Simulation summary

* (20-21) Cu2S surface [P-31c]: r2SCAN specific surface energy 0.07 J/m^2
* (311) Sc2Se4Zn surface [Fd-3m]: r2SCAN specific surface energy 0.62 J/m^2
* (010) Ba12PdS28Zn11Zr2 surface [Cm]: r2SCAN specific surface energy 0.76 J/m^2
* (01-1) Cs4Se3Zn surface [P-1]: r2SCAN+rVV10 specific surface energy 0.22 J/m^2
* (101) Al5GeTi2 surface [Cmmm]: r2SCAN specific surface energy 1.46 J/m^2
* W3CoB3 [Cmcm], (113) surface, no spin: r2SCAN specific surface energy 3.20 J/m^2
* Ga16Al15Si2As31 [R3m], (11-23) surface: r2SCAN (remark: may be polar) specific surface energy 0.97 J/m^2
* (110) CaF2-type CoSi2 surface, non-spin-polarized: r2SCAN specific surface energy 1.96 J/m^2
* (100) Se4SiZn2 surface [I-42m]: r2SCAN specific surface energy 0.37 J/m^2
* (100) BiFeO3 surface [P4mm]: r2SCAN+U+rVV10 specific surface energy 1.21 J/m^2
* (101) tetragonal BFe3 surface [I-4]: r2SCAN specific surface energy 2.61 J/m^2
* (20-1) Ga2Hf6Lu4N5 surface [C2/m]: PBEsol specific surface energy 1.92 J/m^2
* (110) Ru2ScV surface [P4/mmm]: r2SCAN specific surface energy 2.37 J/m^2
* Bi2MgO6 [P-31m], (0001) surface: r2SCAN specific surface energy 0.48 J/m^2
* SrRuSi [P4/nmm], (001) surface: r2SCAN specific surface energy 0.28 J/m^2
* LaThNiCuSi2 [P3m1], (01-12) surface, no spin: r2SCAN specific surface energy 1.24 J/m^2
* (110) CsH4In surface [Pnma]: r2SCAN specific surface energy 0.12 J/m^2
* TaMo7N12 [Cm], (023) surface: r2SCAN specific surface energy 2.03 J/m^2
* (01-12) rhombohedral LaNiO3 surface: r2SCAN specific surface energy 1.68 J/m^2
* YPd2 [Fd-3m], (331) surface: r2SCAN specific surface energy 1.38 J/m^2
* (11-20) AcAlCoLaO6 surface [R3], non-spin-polarized: r2SCAN specific surface energy 1.63 J/m^2
* (001) CoGa6Sr surface [P4/mmm], non-spin-polarized: r2SCAN specific surface energy 1.03 J/m^2
* PtGaSi [P4/nmm], (101) surface: r2SCAN specific surface energy 0.99 J/m^2
* (100) NiSnYb surface [Pnma], non-spin-polarized: r2SCAN specific surface energy 1.19 J/m^2